Compound; Space group; Method; Result
triclinic C15H26Br2N2Zn; P1; r²SCAN+rVV10; "C11 20.7 GPa; C12 9.4 GPa; C13 8.0 GPa; C22 19.5 GPa; C23 6.0 GPa; C33 25.0 GPa"
triclinic Nb2Li6O7; P-1; DFT-r2SCAN; "C11 212 GPa; C12 62.5 GPa; C13 37.7 GPa; C22 254 GPa; C23 42.4 GPa; C33 216 GPa"
rhombohedral CrInF6; R-3; r²SCAN+U; C15 -7.0 GPa
NaRu2O4; Pnma; DFT-r2SCAN; "C44 75.0 GPa; C55 55.7 GPa; C66 64.8 GPa"